DFT results

## Zr2Mo2SiGe (P21/m)
DFT-PBEsol results
longitudinal wave velocity of the polycrystalline aggregate: 6.412 km/s
polycrystalline transverse sound velocity: 3.592 km/s
θ_D from elastic constants: 464.9 K